First-principles data

[r2SCAN+U] NaNpSnBr6 (P-31c, trigonal): field gradient Vzz (Br) = 15.8 ×10²¹ V/m², field gradient's asymmetry (Br) = 0.63, quadrupole coupling size (Br) = 118 MHz, highest NQR line (Br) = 62.7 MHz
[DFT (r2SCAN)] BaZnGa2Sn (Imm2, orthorhombic): formation energy = -0.45 eV per atom